Simulation summary

Q: What does VASP (PBE-D3) give for SiO2 (ATS topology) at T = 270 K and p = 2 bar (pure xenon gas)?
A: The isosteric heat of adsorption (Qst) is 26.6 kJ/mol and the activation barrier for intracrystalline diffusion is 2.12 RT.

Q: What does our DFT code (r2SCAN-D4) give for ATO-type AlPO4 at 345 K and 8 bar (CF4 alone)?
A: The isosteric heat of adsorption (Qst) is 33.3 kJ/mol.